DFT results

formula	system	theory	remark	result
isolated GaN(110) slab of 16 cation planes built from the B1 (Fm-3m) phase	bare	r2SCAN+rVV10	not checked against measurements; the film's outer layers changed phase	slab energy in excess of the bulk crystal divided by the total area of both surfaces 1.184 J/m2; relative energy (bulk P63mc wurtzite taken as zero) 983.9 meV per cation; magnitude of the vacuum-level step across the film 0.00 eV
freestanding (001)-oriented ZrO₂ thin film 3 cation layers thick, cut from the ferroelectric orthorhombic Pca2_1 phase	polar axis c, bare	one-shot HSE06 on r2SCAN+rVV10 orbitals and geometries	not checked against measurements; includes the effect of the field from its faces' net charge; it may have no barrier to the lower form; only metastable	slab energy in excess of the bulk crystal divided by the total area of both surfaces 2.066 J/m2; E_rel (reference: bulk monoclinic P21/c) 1209.6 meV per cation
freestanding (001)-oriented Hf₀.₅Zr₀.₅O₂ thin film 6 cation layers thick, cut from the ferroelectric orthorhombic Pca2_1 phase	polar axis c, Hf and Zr in alternate planes, with 2 H2O taken up on each face per 26 Å² cell, faces named by its polarization as cut	LDA on r2SCAN+rVV10 geometries	not checked against measurements; the film left that phase as it relaxed, and what it became depends on the search	slab energy in excess of the bulk crystal and free H₂O at 0 K, divided by the total area of both surfaces -0.598 J/m2; total energy referenced to the bulk monoclinic (P21/c) crystal and isolated H₂O molecules at T = 0 K -120.7 meV per cation